DFT results

Q: What does r2SCAN+rVV10//rev-vdW-DF2 give for the reaction IrH(PF3)2* → IrH(PF3)* + PF3* on Al/Ir-terminated IrAl(110) (remark: the same calculation in rev-vdW-DF2 missed its lab check; only an estimate, as no saddle converged)?
A: The activation barrier from the adsorbed reactant is 1.00 eV.

Task: estimate the optB88-vdW//rev-vdW-DF2 result for the reaction Cu(hfac)(vtms)* → Cu(vtms)* + hfac* on Al-terminated θ-CuAl2(001) (hfac: hexafluoroacetylacetonate, vtms: vinyltrimethylsilane, SiC5H12) (remark: the same calculation in rev-vdW-DF2 missed its lab check; the barrier may be too low, as DFT didn't follow the whole path; it probably has a faster way to split).
Answer: activation barrier from the adsorbed reactant 0.09 eV and energy of the transition state relative to the gas-phase reactant -3.60 eV

Task: estimate the RPBE//rev-vdW-DF2 result for MoI2(ads) → MoI(ads) + I(ads) on the Mo(321) surface (remark: DFT didn't follow the whole path).
Answer: activation barrier from the adsorbed reactant 0.24 eV

Task: estimate the r2SCAN+rVV10//rev-vdW-DF2 result for the reaction CoCp2* → Co(cyclo[CCHCHCHCH])(Cp)* + H* on Co/Si-terminated CoSi(100) precovered with 20.5 Co per nm² (cell cross-section 1.56 nm^2) (remark: the same calculation in rev-vdW-DF2 missed its lab check on clean surfaces' barriers; the energy of spin polarization is rev-vdW-DF2's; it may split as it lands; the slab's lower magnetic state isn't used).
Answer: activation barrier from the adsorbed reactant 0.17 eV